Simulation summary

r²SCAN+rVV10 predicts that tetragonal intermetallic RhPt<sub>2</sub>Zn<sub>3</sub> in P4/mmm has a DOS within ~0.2 eV of E<sub>F</sub> of 0.207 states/eV per atom.

rVV10 gives rhombohedral GeVTe<sub>3</sub> in R-3 a DOS within ~0.2 eV of E<sub>F</sub> of 0.768 states/eV per atom, a spin polarization P close to the Fermi level of 91.97 % and a max. atomic spin moment m<sub>s</sub> of 2.029 μB.

HISS+SOC predicts that trigonal Ge<sub>4</sub>PbC<sub>3</sub> in P3m1 (at the lattice parameters of Ge<sub>4</sub>SnC<sub>3</sub>) (remark: doubtful) has a DOS within ~0.2 eV of E<sub>F</sub> of 0.088 states/eV per atom.

DFT (r2SCAN) gives tetragonal intermetallic Zr<sub>7</sub>Au in P4/mmm (at the lattice parameters of Nb<sub>7</sub>Au) a DOS within ~0.2 eV of E<sub>F</sub> of 0.831 states/eV per atom.

DFT-PBEsol predicts that YAu4 in I4/mmm has a DOS within ~0.2 eV of E<sub>F</sub> of 0.405 states/eV per atom.

DFT (LDA) gives cubic intermetallic ScHfRuNi in F-43m a DOS within ~0.2 eV of E<sub>F</sub> of 0.653 states/eV per atom and a mean Fermi velocity ⟨v<sub>F</sub>⟩ of 4.669 10⁵ m/s.

DFT (r2SCAN) predicts that Sn3S in R-3c has a DOS within ~0.2 eV of E<sub>F</sub> of 0.490 states/eV per atom.

optB88-vdW gives Y2RuZn2 in I4/mmm (remark: doubtful) a DOS within ~0.2 eV of E<sub>F</sub> of 0.395 states/eV per atom.

DFT (r2SCAN) gives cubic V<sub>3</sub>RuN (vanadium ruthenium nitride) in Pm-3m a DOS within ~0.2 eV of E<sub>F</sub> of 0.827 states/eV per atom.

AM05 gives tetragonal intermetallic HfTiMnAu in P4mm a DOS within ~0.2 eV of E<sub>F</sub> of 0.812 states/eV per atom and a mean Fermi velocity ⟨v<sub>F</sub>⟩ of 3.361 10⁵ m/s.

r²SCAN-L predicts that tetragonal intermetallic ZrCuAg<sub>2</sub> in I-4m2 has a DOS within ~0.2 eV of E<sub>F</sub> of 0.833 states/eV per atom and a mean Fermi velocity ⟨v<sub>F</sub>⟩ of 3.847 10⁵ m/s.

r²SCAN+rVV10 predicts that tetragonal intermetallic ScHfAl in P4/nmm has a DOS within ~0.2 eV of E<sub>F</sub> of 0.840 states/eV per atom.

optB86b-vdW predicts that orthorhombic intermetallic Mn<sub>3</sub>Mo in Immm (under biaxial strain of -1.6% in the (001) plane) has a DOS within ~0.2 eV of E<sub>F</sub> of 1.457 states/eV per atom, a mean Fermi velocity ⟨v<sub>F</sub>⟩ of 2.367 10⁵ m/s, a spin polarization P close to the Fermi level of 46.46 % and a max. atomic spin moment m<sub>s</sub> of 1.459 μB.

PBEsol+SOC gives CoRh7 in Fm-3m (remark: not the ground state) a DOS within ~0.2 eV of E<sub>F</sub> of 1.380 states/eV per atom, a max. atomic spin moment m<sub>s</sub> of 1.904 μB and a maximum magnitude of the site-projected orbital moment of 0.103 μB.

DFT-PBEsol predicts that YbHgSn in P63mc (+2% biaxial strain in the (0001) plane) (remark: doubtful: two programs disagree under PBEsol) has a DOS within ~0.2 eV of E<sub>F</sub> of 1.562 states/eV per atom.

hybrid DFT (HSE06) predicts that monoclinic intermetallic NbNi in P2<sub>1</sub>/m (at the lattice parameters of MoNi) has a DOS within ~0.2 eV of E<sub>F</sub> of 0.696 states/eV per atom and a mean Fermi velocity ⟨v<sub>F</sub>⟩ of 4.360 10⁵ m/s.